crystal	space group	system	experiment	functional	remark	surface energy per unit area [J/m^2]
HfSiO4(100) surface	I-4m2	7.5 Å thick film	-	SevenNet-0+D3(BJ) (machine-learned potential)	-	0.84
K2AgTaS4	Fddd	(010) surface, 6.8 Å film	-	DFT-LDA	doubtful: it includes the strain energy of another functional's geometry	0.21
MoGeSi(110) surface	I4mm	6.9 Å thick film	-	vdW-DF-C09	doubtful: it includes the strain energy of another functional's geometry	2.37
B2 CoAl	Pm-3m	(110) surface, 12.0 Å film	-	MEAM (force field)	-	1.77
anti-K2NiF4-type Ca4P2O(100) surface	-	11.3 Å thick film	-	PBE+D3(BJ)	doubtful: it includes the strain energy of another functional's geometry	1.17
strontium copper oxide Sr2CuO3	Immm	(010) surface, 5.9 Å thick film	-	PET-OMat-S (machine-learned potential)	-	1.01
PtSeTe(11-20) surface	P3m1	7.8 Å thick film	-	PET-MAD-S 1.6 (machine-learned potential)	-	0.97
indium aluminum phosphide In2AlP3	Imm2	(010) surface, 18.2 Å thick film	-	DFT (PBEsol)	-	0.71
potassium chloride KCl	-	(001) surface, 9.4 Å thick film	surface energy = 0.11 J/m² ((001) face, extrapolated to 0 K, cleavage or contact angle)	DFT (PBE)	doubtful: it includes the strain energy of another functional's geometry	0.10
tantalum molybdenum carbide TaMoC2	Imm2	(100) surface, 4.4 Å thick film	-	PET-OMAD-S (machine-learned potential)	-	3.20
In2CO(11-20) surface	P3m1	7.4 Å thick film	-	PW91	doubtful: it includes the strain energy of another functional's geometry	0.87
tantalum niobium nitride Ta2NbN3	P-62m	(10-10) surface, 17.7 Å thick film	-	DFT (PBE)	-	3.11